CaB$_2$S$_4$ in I4/m by PET-MAD-S 1.6 (machine-learned potential) → shear modulus (Hill average) 19.78 GPa, Young's modulus (Hill average) 50.28 GPa, elastic constant C11 64.77 GPa, elastic constant C12 18.85 GPa, elastic constant C13 4.36 GPa, elastic constant C33 162.7 GPa
PtIn$_2$ in I4/mcm by MACE-MPA-0 (machine-learned potential) → shear modulus (Hill average) 31.85 GPa, Young's modulus (Hill average) 85.16 GPa, elastic constant C11 134.2 GPa, elastic constant C12 75.59 GPa, elastic constant C13 53.45 GPa, elastic constant C33 150.5 GPa
SnV$_2$O$_6$ in C2/c by PET-OMat-S (machine-learned potential) → shear modulus (Hill average) 37.47 GPa, Young's modulus (Hill average) 98.66 GPa, Poisson's ratio (Hill average) 0.317, longitudinal speed of sound in a polycrystal 5.319 km/s, transverse speed of sound in a polycrystal 2.756 km/s, elastic Debye temperature 403.0 K
Ir$_7$Pb in Fm$\bar{3}$m by PET-OMAD-S (machine-learned potential) → shear modulus (Hill average) 178.4 GPa, Young's modulus (Hill average) 456.8 GPa, elastic constant C11 524.3 GPa, elastic constant C12 257.2 GPa, elastic constant C44 216.6 GPa, Poisson's ratio (Hill average) 0.280